Computed values

With HISS, we obtain for O interstitial (O_i) near the interface, o-Hf₀.₅Zr₀.₅O₂(100) on a-Al₂O₃ (2.4 Å from interface 1 in a-Al₂O₃, bonded to 4 Al for q = 0 and to 3 Al for q = -2) (remark: one site in one model; not converged with the cell's size; the same calculation in HSE06 missed its lab check) a transition level above valence band of orthorhombic Hf0.5Zr0.5O2 (0/-2) of 3.01 eV.